## Ca₂SrPBi, slab cut parallel to the (110) plane, around 9 Å in thickness, indices relative to the ordered structure's axes, outermost Bi exchanged for As
GGA-PBE results
ionization potential: 3.4 eV

## CsCl-type KI, (110) facet, d_slab = 15.4 Å
GGA-PBE results
electron affinity (EA): 2.0 eV
measured: KI (Fm-3m): electron affinity = 1.2 eV